Formula; System; Method; Remark; s-orbital spin population in the atom's PAW sphere [electrons]; p contribution to the atom's net spin in its projector augmented-wave (PAW) sphere [electrons]; d-projected spin population within the atomic PAW sphere [electrons]
amorphous InGaZnO4 (cooled at 3 K/ps); "Zn atom (neighbours O at 1.89, 1.98 and 2.00 Å; nearest metal Ga at 2.78 Å; 2.04 Å from the defect) at an O vacancy (charge +1; the missing O was bonded to 1 Ga and 2 Zn; nearest metals Ga at 1.5 Å, Zn at 2.0 Å, Zn at 2.0 Å, Ga at 2.9 Å and Ga at 3.0 Å)"; LAK on r2SCAN geometries; "a learned potential made the glass; this form is never the stable one in HSE06"; 0.017; 0.029; 0.017